{"compound": "CsTiF4(100) surface", "space_group": "#129", "system": "outermost layer F, subsurface TiF, from the bulk band edges", "method": "r2SCAN+U", "valence band maximum below the vacuum level [eV]": 5.16}
{"compound": "CuNiCr2O8(100) surface", "space_group": "#12", "system": "outermost layer O, subsurface O and Cr, from the bulk band edges", "method": "HSE06", "valence band maximum below the vacuum level [eV]": 8.80}
{"compound": "Al6(BO3)5F3(0001) surface", "space_group": "#176", "system": "outermost layer BO3, subsurface 3 Al, from the bulk band edges", "method": "HSE06", "valence band maximum below the vacuum level [eV]": 9.24}
{"compound": "Ag2CdSnSeS3(11-2) surface", "space_group": "#8", "system": "outermost layer Se, subsurface Sn, from the bulk band edges", "method": "r2SCAN+rVV10", "valence band maximum below the vacuum level [eV]": 5.61}
{"compound": "AgC6F5(110) surface", "space_group": "#63", "system": "outermost layer F, subsurface F, C, CF and C, from the bulk band edges", "method": "HSE06", "valence band maximum below the vacuum level [eV]": 7.17}
{"compound": "CrF4", "space_group": "C2/c", "system": "(100) surface, ending in F over F and CrF, from the bulk band edges", "method": "HSE06", "valence band maximum below the vacuum level [eV]": 10.91}
{"compound": "CdI2-type CoBr2(10-10) surface", "system": "outermost layer Br, subsurface Co, from the bulk band edges", "method": "HSE06", "valence band maximum below the vacuum level [eV]": 7.80}
{"compound": "orthorhombic CsReO4(011) surface", "system": "outermost layer a half layer of O, subsurface Re, a half layer of O and O, from the bulk band edges", "method": "r²SCAN", "valence band maximum below the vacuum level [eV]": 8.90}
{"compound": "ZnP2(100) surface", "space_group": "#33", "system": "outermost layer Zn, subsurface P, from the bulk band edges", "method": "HSE06", "valence band maximum below the vacuum level [eV]": 5.40}
{"compound": "cotunnite-type BaBrCl(001) surface", "system": "outermost layer Cl, subsurface Ba, from the bulk band edges", "method": "r2SCAN+rVV10", "valence band maximum below the vacuum level [eV]": 6.45}
{"compound": "Ba2TaO5(101) surface", "space_group": "#62", "system": "outermost layer 2 O, subsurface Ba, from the bulk band edges", "method": "HSE06", "valence band maximum below the vacuum level [eV]": 6.23}
{"compound": "AuSb2F12", "space_group": "P-1", "system": "(101) surface, ending in 2 F over F, from the bulk band edges", "method": "r2SCAN+rVV10", "valence band maximum below the vacuum level [eV]": 9.24}
{"compound": "SrCa2P2(10-11) surface", "space_group": "#164", "system": "outermost layer Ca, subsurface P, from the bulk band edges", "method": "HSE06", "valence band maximum below the vacuum level [eV]": 3.57}
{"compound": "BaCuO2(001) surface", "space_group": "#63", "system": "outermost layer BaCuO2, subsurface BaCuO2, pattern: 2 of 2 that end so, from the bulk band edges", "method": "HSE06", "valence band maximum below the vacuum level [eV]": 4.12}
{"compound": "Ca2Fe7O11(001) surface", "space_group": "#12", "system": "outermost layer O, subsurface Fe, from the bulk band edges", "method": "r²SCAN", "valence band maximum below the vacuum level [eV]": 4.89}
{"compound": "ordered AgGaTe1.5S0.5(11-1) surface", "space_group": "#5", "system": "outermost layer AgTe, subsurface Ga, from the bulk band edges", "method": "r2SCAN+rVV10", "valence band maximum below the vacuum level [eV]": 5.34}
{"compound": "Ba5P4", "space_group": "Cmce", "system": "(100) surface, ending in P over 2 Ba, from the bulk band edges", "method": "HSE06", "valence band maximum below the vacuum level [eV]": 4.33}
{"compound": "YAl7N8", "space_group": "Cm", "system": "(001) surface, ending in Al2N over N, from the bulk band edges", "method": "HSE06", "valence band maximum below the vacuum level [eV]": 6.74}
{"compound": "PtSi3P2", "space_group": "P1", "system": "(014) surface, ending in PtSi3P2 over PtSi3P2, from the bulk band edges", "method": "r²SCAN", "valence band maximum below the vacuum level [eV]": 5.33}
{"compound": "CaZn7O8(11-20) surface", "space_group": "#156", "system": "outermost layer O, subsurface Zn4O2, from the bulk band edges", "method": "r²SCAN", "valence band maximum below the vacuum level [eV]": 6.41}
{"compound": "BaNd2CoO5", "space_group": "Immm", "system": "(100) surface, ending in BaNd2CoO5 over BaNd2CoO5, from the bulk band edges", "method": "r2SCAN+U", "remark": "4f levels left out", "valence band maximum below the vacuum level [eV]": 3.44}
{"compound": "MgNbF6", "space_group": "C2/m", "system": "(11-1) surface, ending in half a plane of F over F, from the bulk band edges", "method": "r²SCAN", "valence band maximum below the vacuum level [eV]": 5.27}
{"compound": "AgAuF5", "space_group": "P-1", "system": "(01-1) surface, ending in F over F and AgAuF, from the bulk band edges", "method": "r²SCAN", "valence band maximum below the vacuum level [eV]": 8.10}
{"compound": "Na3LiP2O7(110) surface", "space_group": "#20", "system": "outermost layer Na, subsurface O (out of LiO), Li (out of LiO), O and NaPO, from the bulk band edges", "method": "r²SCAN", "valence band maximum below the vacuum level [eV]": 5.92}
{"compound": "LaYS3", "space_group": "P21/m", "system": "(100) surface, ending in S over Y (out of YS), S (out of YS) and LaS, from the bulk band edges", "method": "HSE06", "valence band maximum below the vacuum level [eV]": 5.81}
{"compound": "SrSn2O3(010) surface", "space_group": "#54", "system": "outermost layer 2 Sn, subsurface 3 O, from the bulk band edges", "method": "HSE06", "valence band maximum below the vacuum level [eV]": 5.80}
{"compound": "KPb2Br5(101) surface", "space_group": "#140", "system": "outermost layer a half layer of Br, subsurface Br and Pb, from the bulk band edges", "method": "r2SCAN+rVV10", "valence band maximum below the vacuum level [eV]": 6.74}
{"compound": "RuP2O7(010) surface", "space_group": "#2", "system": "outermost layer O, subsurface O, from the bulk band edges", "method": "HSE06", "valence band maximum below the vacuum level [eV]": 10.01}
{"compound": "MgZr2O5", "space_group": "Cmcm", "system": "(100) surface, ending in MgZr2O5 over MgZr2O5, from the bulk band edges", "method": "HSE06", "valence band maximum below the vacuum level [eV]": 7.25}
{"compound": "Ba2PtO3(110) surface", "space_group": "#71", "system": "outermost layer O, subsurface Ba2PtO2, from the bulk band edges", "method": "r²SCAN", "valence band maximum below the vacuum level [eV]": 3.89}
{"compound": "Sr3Nb2O8(01-15) surface", "space_group": "#166", "system": "outermost layer O, subsurface 2 O, from the bulk band edges", "method": "HSE06", "valence band maximum below the vacuum level [eV]": 7.41}
{"compound": "La2Ti2SiO9", "space_group": "C2/m", "system": "(11-2) surface, ending in O over O and 2 O, from the bulk band edges", "method": "HSE06", "valence band maximum below the vacuum level [eV]": 7.46}